At the r2SCAN+rVV10//rev-vdW-DF2 level, Ta(CO)$_2$(ads) → Ta(CO)(ads) + CO(ads) on ε-TaN(10$\bar{1}$1) (N termination) (remark: the same calculation in rev-vdW-DF2 missed its lab check) shows an activation barrier from the adsorbed reactant of 0.97 eV.
According to r2SCAN, an O atom (of a hydroxyl; neighbours In at 2.25 Å (which has 6 O), In at 2.36 Å (6 O), In at 2.37 Å (4 O); H at 0.999 Å; 1.0 Å from the defect) at interstitial H (charge -1; as a hydroxyl; nearest metals In at 2.6 Å, In at 2.6 Å, In at 2.7 Å, Ga at 3.1 Å and In at 3.1 Å) in amorphous 4:1:1 indium-gallium-zinc oxide (remark: not checked against measurements; a learned potential made the glass; metals trap two of the electrons, and in HSE06 such forms are almost never as stable as charge +1; includes a lasting rearrangement of the glass; without the cell's charged background, about 0.2 eV higher per unit of positive charge; with the core hole its sign may differ) has an initial-state O 1s binding-energy shift (relative to its element's mean in the defect-free film) of 0.96 eV and an initial-state O 1s binding-energy shift (relative to the same atom without the defect) of 1.48 eV.
At the r2SCAN+rVV10 level, the reaction O-H* + InBr3 → O-InBr2* + HBr (first ligand exchange) on hydroxylated bixbyite In$_2$O$_3$(111) surface with a bridging OH density of 3.4 nm⁻² (1.78 nm² simulation cell) shows a zero-point correction to the adsorption energy before reaction of 0.02 eV and a zero-point correction to the reaction energy (from the separated reactants to the separated products) of -0.14 eV.
According to rev-vdW-DF2, the reaction Rh(CH2CHCHCH2)(Cp)* → Rh(CH2CHCCH2)(Cp)* + H* on Rh(111) precovered with 7.6 CO per nm² (periodic surface cell of 1.57 square nanometres) has a C-H distance in the transition state (breaking bond) of 1.70 Å, a magnitude of the transition state's imaginary frequency (rigid slab) of 471 cm-1, a net Bader charge on the adsorbate in the transition state of 0.40 e and a zero-point correction to the forward barrier of -0.19 eV.
At the r2SCAN-D4//ωB97X-D3(BJ) level, WO$_2$Cl$_2$ + GeH$_4$ → W(GeH$_3$O)(OH)Cl$_2$ (addition, gas phase) (remark: not checked against measurements; strong spin-orbit coupling is left out) shows a reaction enthalpy at 298 K of 102.7 kJ/mol.
According to DD-PBE0 on HSE06 geometries, a Zr-for-Al substitution adjacent to an Al vacancy defect in wurtzite AlN (charge -1, spin 1/2, about C1 symmetry, nucleus: Al with 4 N at 1.86 to 1.89 Å, 1.89 Å from the atom with the most spin) (remark: the isotropic part lacks core polarization) has an isotropic ²⁷Al hyperfine coupling a of -25.6 MHz and an axial ²⁷Al hyperfine coupling b (A∥ = a + 2b) of 1.23 MHz.
According to RPBE ΔSCF on r2SCAN+rVV10 geometries, an N atom (bonded to 2 C and Zr) of intact adsorbed ZrCp(NMe2)3 on clean (110) surface of tungsten (coverage = 0.88/nm2) (remark: its lab check passed, but had no case like this; partly dissociated, with a bond stretched by over 18%; the hole is probably overscreened in this small cell; a charge-transfer final state, so the main line may lie higher) has a core-level N 1s binding energy (from the Fermi level, calibrated to one measured line) of 397.99 eV.
At the one-shot HSE06 on r2SCAN+rVV10 orbitals and geometries level, a free-standing (101) slab of polar orthorhombic (Pca21) Hf$_{0.5}$Zr$_{0.5}$O$_2$ with 8 cation layers (P$_s$ along c, interleaved Hf and Zr atomic layers, double-sided HCl adsorption, 1 per side per 37 Å² cell) (remark: not checked against measurements) shows an energy of the crystal that it was cut from relative to the bulk monoclinic (P21/c) phase of 66.1 meV per cation.
According to transition-state theory on r2SCAN+rVV10, an isolated Fe adatom at the A step of stepped Au(111) (square microfacet) (remark: this method missed its lab check on barriers; the adatom is metastable, as it's lower once it enters or rearranges the surface; only a scale, as the barrier is under 3 kT) has a rate per path of hopping on the terrace (250 °C) of 2.3e+11 s⁻¹ and a rate per path of hopping on the terrace (400 °C) of 3.8e+11 s⁻¹.
At the HSE06 (partly with r2SCAN force constants) + T-matrix level, interstitial C in diamond cubic Si (Fd-3m) (charge +1, 1 unpaired electron) (remark: not checked against measurements; leaves out scattering by the defect's spin or reorientation; from a small supercell, whose images affect the defect strongly) shows a lowest resonant phonon-scattering frequency (sharp or broad, from the scattering phase shifts) of 2.6 THz.
At the r2SCAN on HSE06 geometries level, a Ru-for-Ti substitution in rutile (TiO$_2$) (charge +1, spin 3/2, about D2h symmetry, nucleus: O with 3 Ti at 1.95 to 1.96 Å, 4.09 Å from the atom with the most spin, mean of 8 alike) shows a quadrupole coupling eQVzz/h of ¹⁷O of 1.32 MHz and a net spin on the atom (in its Voronoi cell) of 0.003 electrons.
According to r2SCAN, an O atom (bonded to 2 In and 1 Ga; 2.77 Å from the defect) at an O vacancy with one H 4.4 Å away (charge -1; as H on metal; the missing O was bonded to 3 In; the metals nearest to the vacant site are In at 1.5 Å, In at 2.2 Å, Ga at 2.5 Å, In at 2.7 Å and In at 3.5 Å) in amorphous 3:1:2 indium-gallium-zinc oxide (remark: such values missed their lab check; a learned potential made the glass; it may ionize in a larger cell; metals trap two of the electrons, and in HSE06 such forms are almost never as stable as charge +1; includes a lasting rearrangement of the glass) has a quadrupole coupling C_Q of ¹⁷O of 4.99 MHz and a field-gradient asymmetry η of 0.28.
At the G0W0@ωB97X-D3(BJ)//ωB97X-D3(BJ) level, gaseous AlMe2 (name: dimethylaluminium) (remark: not checked against measurements) shows a binding energy of occupied level 7 (counted from the highest, with levels of like energy grouped) of 14.1 eV and a binding energy of occupied level 8 (counted from the highest, with levels of like energy grouped) of 21.9 eV.
At the ωB97X-D3(BJ) level, HfI$_4$ + SiH(CH$_3$)$_3$ → HfHI$_3$ + SiI(CH$_3$)$_3$ (gas-phase ligand exchange) shows an activation entropy at 298 K and 1 bar (from separated reactants, singlet path) of -168.3 J/(mol K) and a zero-point contribution to the activation enthalpy (from separated reactants, singlet path) of 2.9 kJ/mol.
At the r2SCAN level, cleavage through a sheet of interstitial Li in the (10-10) plane of GaN (P6$_3$mc, hexagonal) (wurtzite-type, Li sheet concentration 1.51 nm⁻², i.e. 1 per 4 (1×1) cells of the plane, no net charge, original interplanar gap of 1.84 Å at the cut, each half ending in Ga and N, Li at the surface following cleavage and relaxation) shows a Bader charge of Li of 0.90 e, a shortest Li-N distance of 2.008 Å, a height of Li above the outermost host atom of 1.31 Å and a magnetic moment of Li of 0.00 μB.
According to r2SCAN+rVV10//rev-vdW-DF2, the reaction CH2NH2* → CH2* + NH2* on Al/Ru-terminated RuAl(110) (remark: the same calculation in rev-vdW-DF2 missed its lab check; the slab's lower magnetic state isn't used; further bonds break past the saddle) has an activation barrier from the adsorbed reactant of 0.86 eV.